First-principles data

formula & symmetry & system & theory & remark & result \\
\hline
K2HgTe & Fm-3m & - & HSE06 & - & calculated band gap 2.38 eV \\
tetragonal TaMo$_{8}$Fe & P4/m, tetragonal & - & r2SCAN & - & largest atomic moment 2.82 μB; magnetisation 0.19 T; size of the spin polarisation at Fermi level 2 %; lead of parallel spins over the best other order 25 meV per magnetic atom \\
Ba3GaO5 & I4/mcm & (211) surface & r2SCAN & perhaps lowered by a distortion & surface energy 0.58 J/m2 \\
hexagonal WB$_{2}$C$_{2}$ & P$\bar{6}$m2, hexagonal & - & r2SCAN & - & volume 8.0 Å³/atom \\
orthorhombic YZnGa$_{2}$ & Cmcm, orthorhombic & - & r2SCAN & - & magnetic moment 0.00 μB/atom \\
Ni3GaTe2 & P63/mmc & - & r2SCAN+rVV10 & - & shear modulus 49 GPa; Young's modulus 130 GPa \\
YFe3RhAs12 & R-3 & temperature: 300 & Boltzmann equation in r2SCAN & - & mean lattice thermal conductivity in r2SCAN at 300 K 1.75 W/(m K); lattice thermal conductivity in its worst direction at 300 K by the Boltzmann equation in r2SCAN 1.72 W/(m K); ratio of the best direction's lattice thermal conductivity to the worst's at 300 K by the Boltzmann equation in r2SCAN 1.04; mean width of the phonons, as a share of their frequency, at 300 K by the Boltzmann equation in r2SCAN 2.22 %; share of the lattice thermal conductivity that is tunnelling between modes at 300 K by the Boltzmann equation in r2SCAN 16.78 % \\
orthorhombic BaRu$_{2}$Si$_{2}$ & Fddd, orthorhombic & - & r2SCAN & - & calculated band gap 0.00 eV \\
monoclinic YTa$_{3}$N$_{6}$ & P2$_{1}$/m, monoclinic & - & r2SCAN & - & calculated band gap 0.84 eV \\
CuAu-ordered InGaP2 & P-4m2 & - & ensemble Monte Carlo (on r2SCAN's valleys corrected by HSE06) & - & fall of the electrons' velocity between the field of its maximum and twice that field 10 %; maximum drift velocity of electrons 1.82 10⁷ cm/s; field at which electrons reach 90% of their maximum velocity 8.9 kV/cm; electron mobility along the field by Monte Carlo 3500 cm²/(V s); mean energy of electrons at 20 kV/cm 0.225 eV; mean velocity of electrons over their first 50 nm at 20 kV/cm 1.79 10⁷ cm/s \\
(01$\bar{1}$3)-oriented trigonal BiInS$_{2}$ surface & P$\bar{3}$m1, trigonal & - & r2SCAN+rVV10 & - & surface energy 0.34 J/m2 \\
hexagonal Sc$_{2}$InC & P6$_{3}$/mmc, hexagonal & - & r2SCAN & - & density 4.85 g/cm³; energy above competing phases 4 meV/atom; cohesive energy 5.20 eV/atom; states at Fermi level 0.26 per eV per atom \\